Computed values

Calculations on Zn substituting for Cd (site 1 of 3) in MgCd3S4 (space group P3m1) (1 in 12) with PBE0 yield a calculated widest gap near the Fermi level of 3.239 eV and a calculated gap between filled and empty levels of 3.239 eV.
With N12, we obtain for the (001) surface of GdNbO4 (space group I41/a) (11.0 Å film) a net moment of 1.17 μB/atom.
Calculations on GaYb(110) (space group Pm-3m, No. 221) (10.0 Å thick layer) with DFT-r2SCAN (remark: doubtful: two programs disagree under PBEsol) yield a surface energy of 0.87 J/m2.
Calculations on a neutral In vacancy (site 5 of 5) in In5GaP5Sb (space group Pmm2) (24-atom cell, from the pure elements) with MS1 (remark: doubtful: it includes the strain energy of another functional's geometry) yield a defect formation energy of 4.20 eV.